{"formula": "adsorbate-free Mo(110)", "case": "surface Mo atom (bonded to 10 Mo, and to N of the adsorbate; 0.2 Å above the adsorbate-free surface's top heavy atom; one of 3 alike) beside intact adsorbed Zr(NMe2)4, coverage 0.89 × 10¹⁴ cm⁻²", "xc": "RPBE ΔSCF on r²SCAN+rVV10 geometries", "remark": "its lab check passed, but had no case like this", "Mo 3d5/2 BE (vs. EF, one-point calibration to experiment) [eV]": 227.80, "EB(Mo 3d5/2) − EB(substrate Mo 3d5/2) [eV]": -0.09}